First-principles data

With HSE06-D3(BJ)//r2SCAN+rVV10, we obtain for the etch step (*O)3Si(NH2) + HCl(g) → (*O)2SiCl(NH2) + *OH (HCl breaking the Si-O back bond) on NH2-terminated α-cristobalite SiO2(101) at 4.9 NH2 nm⁻² (1.63 nm² slab model) (remark: not checked against measurements; a proton is already shared or passed in the adsorbed state; the surface is metastable, as it has a lower form) a pre-reaction adsorption energy (negative = favorable) of -0.77 eV.
Calculations on the etch step (*N)SiF3 + CH3F(g) → *N(CH3) + SiF4(g) (CH3F breaking the last Si-N back bond; once the site has reacted with 2 HF) on F/NH-terminated β-Si3N4(0001) (6.0 F/nm², 6.0 NH/nm²) (1.50 nm² slab model) with r2SCAN+rVV10 (remark: not checked against measurements) yield a pre-reaction adsorption energy (negative = favorable) of -0.45 eV, a reaction energy from separated reactants to separated products of -0.73 eV, a ΔE (separated reactants → adsorbed products) of -1.11 eV and a desorption energy E_des of the volatile product of 0.38 eV.
Calculations on the reaction O-H* + ZrCp(NMe2)3 → O-Zr(C5H5)(NMe2)2* + HNMe2 (first ligand exchange) on hydroxylated (-111) surface of monoclinic HfO2, bearing 2.3 terminal and 2.3 bridging OH groups per square nanometre (lateral cell area of 1.31 nm²) with rev-vdW-DF2//r2SCAN+rVV10 (remark: not checked against measurements) yield an adsorption energy prior to reaction, negative for binding of -1.00 eV, a reaction energy from separated reactants to separated products of -0.73 eV, a best-site reaction energy including product desorption, from separated reactants to separated products (best of the sites found) of -2.69 eV, a ΔE_rxn from the separated reactants to the adsorbed products, prior to desorption of -1.48 eV and a desorption energy E_des (gaseous product) of 0.75 eV.
Calculations on the etch step (*Si)SiBr3 + Br(g) → *Si• + SiBr4(g) (Br• breaking the last Si-Si back bond; once the site has reacted with 2 HBr) on Si(111), with one H on each top Si atom (1.15 nm² cell) with HSE06-D3(BJ)//r2SCAN+rVV10 (remark: not checked against measurements; without the halogen atom's spin-orbit coupling) yield a pre-reaction adsorption energy, negative for a bound state of -0.33 eV and a reaction energy from the separated reactants to the separated products of -1.79 eV.
Calculations on the etch step (*C)2(*CH)CH + I(g) → (*C)2(*CH)C• + HI(g) (I• taking H) on diamond(100)-(2×1), with one H on each dimer atom (1.01 nm² cell) with HSE06-D3(BJ)//r2SCAN+rVV10 (remark: not checked against measurements; the gas has taken charge in one state, which semilocal DFT tends to put too low; without the halogen atom's spin-orbit coupling) yield a pre-reaction adsorption energy, negative for a bound state of -0.46 eV.
Calculations on the reaction Ge-H* + AlMe2(OiPr) → Ge-Me* + AlHMe(OiPr) (ligand's swap with surface hydrogen) on germanium (100)-(2×1) surface, dimer dangling bonds each saturated by one H (lateral cell area of 1.28 nm²) with HSE06-D3(BJ)//r2SCAN+rVV10 (remark: not checked against measurements) yield an adsorption energy prior to reaction, negative for binding of -0.76 eV, a reaction energy from separated reactants to separated products of 0.09 eV, a ΔE_rxn from the separated reactants to the adsorbed products, prior to desorption of -0.59 eV and a desorption energy E_des (gaseous product) of 0.69 eV.
With RPBE//r2SCAN+rVV10, we obtain for the reaction O-SnMe(NMe2)2* + H2O → O-SnMe(NMe2)(OH)* + HNMe2 (co-reactant's ligand exchange; following O-H* + SnMe(NMe2)3 → O-SnMe(NMe2)2* + HNMe2; the grafted Sn is bonded to one O and one OH of the surface) on hydroxylated ZnO (wurtzite) (0001), 5.6 bridging OH/nm^2 (lateral cell area of 1.08 nm²) (remark: not checked against measurements; the polar slab has an unscreened field; the reference surface relaxed to a lower form; the surface rearranged as it relaxed) an adsorption energy prior to reaction, negative for binding of -0.66 eV, a reaction energy from separated reactants to separated products of -1.06 eV, a ΔE_rxn from the separated reactants to the adsorbed products, prior to desorption of -0.83 eV and a desorption energy E_des (gaseous product) of -0.23 eV.
Calculations on the etch step Cl2(g) → 2 Cl (together on the site's own Si), with the surface's Ge-Si (the named bond) and Si-Cl parted, and Ge-Cl formed (the first reaction of Cl2 near the Si-Ge back bond of (*Ge)(*Si)SiCl2; once the site has reacted with 1 Cl2) on Si0.5Ge0.5(100) 2×1 with a single Cl bonded to each dimer atom (A = 1.22 nm² per surface cell) with r2SCAN+rVV10 (remark: not checked against measurements; includes the strain of a crowded layer; one random arrangement of the alloy) yield a pre-reaction adsorption energy, negative for a bound state of -0.21 eV and a reaction energy from the separated reactants to the product of -2.21 eV.
With HSE06-D3(BJ)//r2SCAN+rVV10, we obtain for the ligand transfer F* + TiCl4 → Cl* + TiFCl3, which hands Cl to a top Cd atom (originally bonded to 7 F) on (111) CdF2 surface (A = 1.50 nm² per surface cell) (remark: not checked against measurements) a pre-reaction adsorption energy, negative for a bound state of -1.75 eV, a reaction energy from the separated reactants to the separated products of -1.05 eV, a ΔE_rxn (separated reactants → adsorbed products, before desorption) of -2.26 eV and a desorption energy of the product molecule of 1.21 eV.
With HSE06-D3(BJ)//r2SCAN+rVV10, we obtain for the ligand transfer F* + BCl3 → Cl* + BFCl2, which hands Cl to a top Al atom (originally bonded to 2 O and 2 F; already with 1 Cl in place of as many F) on fluorinated α-Al2O3(0001) with 10.2 F/nm² (A = 1.37 nm² per surface cell) (remark: not checked against measurements; the starting surface has a lower form) a pre-reaction adsorption energy, negative for a bound state of -0.52 eV, a reaction energy from the separated reactants to the separated products of 0.50 eV, a ΔE_rxn (separated reactants → adsorbed products, before desorption) of 0.15 eV and a desorption energy of the product molecule of 0.35 eV.
Calculations on the ligand transfer F* + Al(CH3)2(OCH3) → OCH3* + AlF(CH3)2, which hands OCH3 to a top Zr atom (originally bonded to 6 F) on β-phase ZrF4(100) (A = 1.54 nm² per surface cell) with r2SCAN+rVV10 (remark: not checked against measurements) yield a pre-reaction adsorption energy, negative for a bound state of -2.47 eV, a reaction energy from the separated reactants to the separated products of -0.65 eV, a ΔE_rxn (separated reactants → adsorbed products, before desorption) of -2.53 eV and a desorption energy of the product molecule of 1.89 eV.
Calculations on the reaction BH3 → BH2* + H* (dissociative adsorption) on bare Cu(111) (0.88 nm² cell) with RPBE//r2SCAN+rVV10 (remark: not checked against measurements) yield an adsorption energy prior to reaction, negative for binding of -0.80 eV, a reaction energy relative to the separated reactants of -0.33 eV and a ΔE_rxn from the separated reactants to the product, at the most favourable site found of -0.41 eV.